## MgAg2PbSe4 [I-42m]
TASK results
electronic DOS in a window of about ±0.2 eV centered on the Fermi energy: 0.079 states/eV per atom

## D022 TaPd3 [I4/mmm]
r²SCAN results
electronic DOS in a window of about ±0.2 eV centered on the Fermi energy: 0.339 states/eV per atom
avg. Fermi velocity v_F: 5.589 10⁵ m/s
directionally averaged bare plasma frequency: 4.547 eV
Drude plasma frequency for light polarized in the basal plane: 4.783 eV
Drude ħω_p (c-axis component): 4.033 eV
ρ_0λ averaged over transport directions: 15.02 10⁻¹⁶ Ω m²

## Ge₄C [R3m, rhombohedral]
LDA results
electronic DOS in a window of about ±0.2 eV centered on the Fermi energy: 0.101 states/eV per atom

## Hf₂Cr₃Mn [R3̄m, rhombohedral], +3.6% [112̄0] uniaxial strain
AM05 results
electronic DOS in a window of about ±0.2 eV centered on the Fermi energy: 0.715 states/eV per atom
energy relative to the unstrained structure: 11.24 meV atom⁻¹
uniaxial stress (tension positive): 7.205 GPa

## TiMoVCrC₂ [P4mm, tetragonal]
optB88-vdW results
electronic DOS in a window of about ±0.2 eV centered on the Fermi energy: 0.472 states/eV per atom

## ZrTaRu [I4mm, tetragonal]
r²SCAN results
electronic DOS in a window of about ±0.2 eV centered on the Fermi energy: 0.371 states/eV per atom
avg. Fermi velocity v_F: 5.935 10⁵ m/s
directionally averaged bare plasma frequency: 4.588 eV
Drude plasma frequency for light polarized in the basal plane: 5.081 eV
Drude ħω_p (c-axis component): 3.393 eV
ρ_0λ averaged over transport directions: 15.20 10⁻¹⁶ Ω m²

## Ge₃SeS₅ [P3m1, trigonal], in the unit cell of Pt₃SeS₅
r²SCAN results
electronic DOS in a window of about ±0.2 eV centered on the Fermi energy: 0.073 states/eV per atom

## Sr₂MnO₃ [Immm, orthorhombic], -1% [010] uniaxial strain
PBEsol+SOC results
electronic DOS in a window of about ±0.2 eV centered on the Fermi energy: 0.185 states/eV per atom
highest spin moment of any atom: 3.143 μ_B
highest atom-resolved orbital moment m_L in absolute value: 0.024 μ_B

## V₃IrGeSi₃ [R3, rhombohedral], in the unit cell of Co₃IrGeSi₃
N12 results
electronic DOS in a window of about ±0.2 eV centered on the Fermi energy: 0.766 states/eV per atom

## Sc₂Al₃ [P4/m, tetragonal]
HSE06 results
electronic DOS in a window of about ±0.2 eV centered on the Fermi energy: 0.442 states/eV per atom

## hexagonal diamond Sn [P63/mmc], -1% biaxial strain in the (0001) plane
PBEsol results
electronic DOS in a window of about ±0.2 eV centered on the Fermi energy: 0.058 states/eV per atom
energy relative to the unstrained structure: 2.598 meV atom⁻¹
average of the two in-plane principal stresses (tension taken as positive): -0.992 GPa

## ZrGaTl2 [I4/mmm]
r²SCAN-L results
electronic DOS in a window of about ±0.2 eV centered on the Fermi energy: 0.332 states/eV per atom
avg. Fermi velocity v_F: 7.049 10⁵ m/s

## CaAuHg₃ [I4mm, tetragonal]
HSE06 results
electronic DOS in a window of about ±0.2 eV centered on the Fermi energy: 0.383 states/eV per atom

## Zr₃In₃Al₂ [P6̄2m, hexagonal], in the unit cell of Ti₃In₃Al₂
r²SCAN results
electronic DOS in a window of about ±0.2 eV centered on the Fermi energy: 0.575 states/eV per atom

## CoPt₄Ni [P4/mmm, tetragonal], +2.25% axial strain along [100] at fixed cross-section
PBEsol results
electronic DOS in a window of about ±0.2 eV centered on the Fermi energy: 1.230 states/eV per atom
spin polarization near the Fermi level: -47.48 %
highest spin moment of any atom: 2.025 μ_B
energy relative to the unstrained structure: 9.405 meV atom⁻¹
uniaxial stress (tension positive): 9.250 GPa

## rocksalt chromium monocarbide, (110) plane strained biaxially by +1.6%, remaining dimensions unchanged
SOGGA results
electronic DOS in a window of about ±0.2 eV centered on the Fermi energy: 1.103 states/eV per atom
avg. Fermi velocity v_F: 2.672 10⁵ m/s
spin polarization near the Fermi level: 42.01 %
highest spin moment of any atom: 0.878 μ_B
energy relative to the unstrained structure: 6.924 meV atom⁻¹
average of the two in-plane principal stresses (tension taken as positive): 9.307 GPa